rev-vdW-DF2 gives CH3CH(CH3)OH(ads) on CO-precovered Ru(0001) with a CO areal density of 9.8 × 10^14 cm⁻² (in-plane cell area 1.02 nm²) a shortest bond from adsorbate O to surface Ru of 2.24 Å, a C-C bond length within the adsorbate of 1.52 Å and a C-O bond length within the adsorbate of 1.50 Å.